crystal	symmetry	system	functional	remark	result
AgAu$_3$O$_2$	R$\bar{3}$m	-	PBE0	-	theoretical energy band gap 2.54 eV
Nb$_3$WO$_8$	P2/m	uniaxial strain ε = -2% along [010]	DFT (PBE)	-	near-Fermi-level density of states (DOS, window half-width ≈ 0.4 eV) 0.430 states/eV per atom; applied uniaxial stress (σ > 0 for tension) -6.086 GPa
TaVO$_5$	C2/m	-1% (001) biaxial strain	DFT (PBE)	-	energy difference ΔE with respect to the unstrained lattice 1.797 meV per atom; average in-plane stress (σ$_{xx}$ + σ$_{yy}$)/2 (tensile > 0) -1.613 GPa
K$_2$RbBiCl$_6$	Fm$\bar{3}$m	at 4.5 GPa	PET-OMAD-S (machine-learned potential)	-	mean atomic volume 31.3 Å^3/atom
half-Heusler TaFeSb	-	-	GW (G0W0@PBE)	-	theoretical direct gap E$_g$,dir 1.054 eV
Al$_3$P$_2$As	Imm2	-	DFT-LDA	without LO-TO splitting	highest-frequency Γ mode without LO–TO splitting 440 1/cm
Pb3Ge2Te5	R-3m	+2% biaxial strain in the (10-10) plane	DFT (PBEsol)	-	lattice parameter a 4.352 Å; c-axis lattice parameter 55.53 Å; density ρ 7.552 g/cm^3; mean NN distance 3.081 Å; shortest Pb–neighbor distance in the first coordination shell 3.212 Å; d$_{max}$ from Pb to its first coordination shell 3.243 Å
La$_2$I$_3$Br$_3$	P$\bar{6}$	-	DFT (PBEsol)	-	bulk elastic modulus 28 GPa